Computed values

Formula & Symmetry & Theory & Result \\
\hline
La3Pd4Zn4 & Immm & r2SCAN & rms displacement of La along the a axis at 298 K 0.110 angstrom; u$_{rms}$(La) along b at 298 K 0.115 angstrom; rms vibrational amplitude of lanthanum in the c direction at 298 K 0.109 angstrom; rms displacement of Pd along the a axis at 298 K 0.113 angstrom; u$_{rms}$(Pd) along b at 298 K 0.125 angstrom; rms vibrational amplitude of palladium in the c direction at 298 K 0.109 angstrom \\
rhombohedral Cu$_3$LaS$_3$ & R$\bar{3}$, no. 148 & r2SCAN & rms vibrational amplitude of lanthanum in the c direction at 298 K 0.085 angstrom; rms thermal displacement of La atoms normal to the c axis at 298 K 0.085 angstrom; rms vibrational amplitude of copper in the c direction at 298 K 0.123 angstrom; rms thermal displacement of Cu atoms normal to the c axis at 298 K 0.126 angstrom; rms vibrational amplitude of sulfur in the c direction at 298 K 0.094 angstrom; rms thermal displacement of S atoms normal to the c axis at 298 K 0.090 angstrom \\
tetragonal InCu$_2$BSe$_4$ & I$\bar{4}$, no. 82 & r2SCAN & rms vibrational amplitude of copper in the c direction at 298 K 0.123 angstrom; rms thermal displacement of Cu atoms normal to the c axis at 298 K 0.128 angstrom; rms vibrational amplitude of indium in the c direction at 298 K 0.097 angstrom; rms thermal displacement of In atoms normal to the c axis at 298 K 0.103 angstrom; rms vibrational amplitude of boron in the c direction at 298 K 0.090 angstrom; rms thermal displacement of B atoms normal to the c axis at 298 K 0.093 angstrom \\
orthorhombic Cu$_2$Y$_2$O$_5$ & Pnma, no. 62 & r2SCAN & rms displacement of O along the a axis at 298 K 0.082 angstrom; u$_{rms}$(O) along b at 298 K 0.076 angstrom; rms vibrational amplitude of oxygen in the c direction at 298 K 0.083 angstrom \\
NaCN2H & Pbcm & r2SCAN & rms displacement of Na along the a axis at 298 K 0.142 angstrom; u$_{rms}$(Na) along b at 298 K 0.137 angstrom; rms vibrational amplitude of sodium in the c direction at 298 K 0.126 angstrom; rms displacement of C along the a axis at 298 K 0.123 angstrom; u$_{rms}$(C) along b at 298 K 0.110 angstrom; rms vibrational amplitude of carbon in the c direction at 298 K 0.126 angstrom \\
monoclinic BaPdS$_2$O$_8$ & C2/m, no. 12 & r2SCAN & rms displacement of Ba along the a axis at 298 K 0.143 angstrom; u$_{rms}$(Ba) along b at 298 K 0.110 angstrom; rms vibrational amplitude of barium in the c direction at 298 K 0.116 angstrom; rms displacement of Pd along the a axis at 298 K 0.128 angstrom; u$_{rms}$(Pd) along b at 298 K 0.079 angstrom; rms vibrational amplitude of palladium in the c direction at 298 K 0.109 angstrom \\
monoclinic SrRb$_2$P$_2$O$_6$ & C2/m, no. 12 & r2SCAN & rms displacement of P along the a axis at 298 K 0.083 angstrom; u$_{rms}$(P) along b at 298 K 0.084 angstrom; rms vibrational amplitude of phosphorus in the c direction at 298 K 0.080 angstrom; rms displacement of O along the a axis at 298 K 0.118 angstrom; u$_{rms}$(O) along b at 298 K 0.119 angstrom; rms vibrational amplitude of oxygen in the c direction at 298 K 0.128 angstrom \\
monoclinic RhSbO$_4$ & P2$_1$/c, no. 14 & r2SCAN & rms displacement of Rh along the a axis at 298 K 0.047 angstrom; u$_{rms}$(Rh) along b at 298 K 0.050 angstrom; rms vibrational amplitude of rhodium in the c direction at 298 K 0.048 angstrom; rms displacement of Sb along the a axis at 298 K 0.049 angstrom; u$_{rms}$(Sb) along b at 298 K 0.051 angstrom; rms vibrational amplitude of antimony in the c direction at 298 K 0.049 angstrom \\
double perovskite SnMgLa$_2$O$_6$ & - & r2SCAN & rms displacement of Sn along the a axis at 298 K 0.056 angstrom; u$_{rms}$(Sn) along b at 298 K 0.056 angstrom; rms vibrational amplitude of tin in the c direction at 298 K 0.056 angstrom; rms displacement of O along the a axis at 298 K 0.082 angstrom; u$_{rms}$(O) along b at 298 K 0.085 angstrom; rms vibrational amplitude of oxygen in the c direction at 298 K 0.083 angstrom \\
triclinic ordered Hf$_{0.75}$Zr$_{0.25}$O$_2$ & P$\bar{1}$, no. 2 & r2SCAN & rms displacement of Hf along the a axis at 298 K 0.053 angstrom; u$_{rms}$(Hf) along b at 298 K 0.052 angstrom; rms vibrational amplitude of hafnium in the c direction at 298 K 0.051 angstrom; rms displacement of Zr along the a axis at 298 K 0.054 angstrom; u$_{rms}$(Zr) along b at 298 K 0.053 angstrom; rms vibrational amplitude of zirconium in the c direction at 298 K 0.052 angstrom \\
Bi2ZnFeO6 & R3 & r²SCAN+U & rms vibrational amplitude of bismuth in the c direction at 298 K 0.082 angstrom; rms thermal displacement of Bi atoms normal to the c axis at 298 K 0.079 angstrom; rms vibrational amplitude of zinc in the c direction at 298 K 0.095 angstrom; rms thermal displacement of Zn atoms normal to the c axis at 298 K 0.085 angstrom; rms vibrational amplitude of iron in the c direction at 298 K 0.084 angstrom; rms thermal displacement of Fe atoms normal to the c axis at 298 K 0.073 angstrom \\
wurtzite InN & P6$_3$mc, no. 186 & r2SCAN & rms vibrational amplitude of indium in the c direction at 298 K 0.071 angstrom; rms thermal displacement of In atoms normal to the c axis at 298 K 0.071 angstrom; rms vibrational amplitude of nitrogen in the c direction at 298 K 0.075 angstrom; rms thermal displacement of N atoms normal to the c axis at 298 K 0.076 angstrom \\
monoclinic SnSrS$_2$ & P2$_1$/c, no. 14 & r²SCAN+rVV10 & rms displacement of S along the a axis at 298 K 0.111 angstrom; u$_{rms}$(S) along b at 298 K 0.111 angstrom; rms vibrational amplitude of sulfur in the c direction at 298 K 0.108 angstrom \\
monoclinic ordered CuBSe$_{1.5}$S$_{0.5}$ & C2, no. 5 & r2SCAN & rms displacement of Se along the a axis at 298 K 0.076 angstrom; u$_{rms}$(Se) along b at 298 K 0.071 angstrom; rms vibrational amplitude of selenium in the c direction at 298 K 0.072 angstrom; rms displacement of S along the a axis at 298 K 0.070 angstrom; u$_{rms}$(S) along b at 298 K 0.074 angstrom; rms vibrational amplitude of sulfur in the c direction at 298 K 0.073 angstrom \\
tetragonal AgLaOS & P4/nmm, no. 129 & r2SCAN & rms vibrational amplitude of silver in the c direction at 298 K 0.150 angstrom; rms thermal displacement of Ag atoms normal to the c axis at 298 K 0.171 angstrom; rms vibrational amplitude of lanthanum in the c direction at 298 K 0.082 angstrom; rms thermal displacement of La atoms normal to the c axis at 298 K 0.075 angstrom; rms vibrational amplitude of oxygen in the c direction at 298 K 0.096 angstrom; rms thermal displacement of O atoms normal to the c axis at 298 K 0.079 angstrom \\
monoclinic Sc$_2$SrSi$_3$O$_{10}$ & P2$_1$/m, no. 11 & r2SCAN & rms displacement of Si along the a axis at 298 K 0.062 angstrom; u$_{rms}$(Si) along b at 298 K 0.067 angstrom; rms vibrational amplitude of silicon in the c direction at 298 K 0.062 angstrom; rms displacement of O along the a axis at 298 K 0.081 angstrom; u$_{rms}$(O) along b at 298 K 0.087 angstrom; rms vibrational amplitude of oxygen in the c direction at 298 K 0.084 angstrom \\